[r2SCAN+rVV10] CdGaSbTe (R3m): G-modulus = 23 GPa, tensile modulus = 59 GPa
[DFT (r2SCAN)] LiPd₂Tl (I4/mmm, tetragonal): G-modulus = 37 GPa, tensile modulus = 99 GPa
[DFT (r2SCAN)] Tl₃GeTe₃ (P1̄, triclinic): G-modulus = 6 GPa, tensile modulus = 16 GPa
[DFT (r2SCAN)] Ta2TeS3 (Imm2): G-modulus = 19 GPa, tensile modulus = 48 GPa
[DFT (r2SCAN)] Zr₂Ge (I4/mcm, tetragonal): G-modulus = 90 GPa, tensile modulus = 219 GPa
[DFT (r2SCAN)] ScTiNi2Sn2 (R3m): G-modulus = 57 GPa, tensile modulus = 148 GPa
[DFT (r2SCAN)] Cs₃Sr₂Cl₇ (I4/mmm, tetragonal): G-modulus = 9 GPa, tensile modulus = 23 GPa
[DFT (r2SCAN)] Y₂Rh₂In (P4/mbm, tetragonal): G-modulus = 33 GPa, tensile modulus = 90 GPa
[DFT (r2SCAN)] La₂Au₃In₅ (Cmc2₁, orthorhombic): G-modulus = 33 GPa, tensile modulus = 87 GPa
[r2SCAN+rVV10] HoSbTe3 (R-3m): G-modulus = 17 GPa, tensile modulus = 43 GPa
[r2SCAN+rVV10] Sc₂GaTe (P6₃/mmc, hexagonal): G-modulus = 37 GPa, tensile modulus = 94 GPa
[DFT (r2SCAN)] CaLaNiFeO6 (Pc): G-modulus = 82 GPa, tensile modulus = 212 GPa